Simulation summary

hybrid DFT (HSE06) predicts that the Zr(Hf)–Ti(Hf) center in monoclinic HfO₂ (charge -1, spin 1/2, about C1 symmetry, nucleus: Hf with 7 O at 2.05 to 2.25 Å, 3.41 Å from the atom with the most spin) (remark: hardly checked against measurements for such a metal; the isotropic part lacks core polarization) has a ¹⁷⁷Hf principal hyperfine coupling constant (smallest in magnitude) of 6.92 MHz, a principal component of A(¹⁷⁷Hf) with the second-largest magnitude of 7.24 MHz and a largest-magnitude principal value of the ¹⁷⁷Hf hyperfine tensor of 7.62 MHz.